formula, space group, functional, result
PrPd2Cu3, Imm2, r²SCAN, bulk modulus K 112 GPa
ZnPd3Hf2 (110), P4mm, r²SCAN, ΔE_ads of undissociated H2S at the r²SCAN level -0.80 eV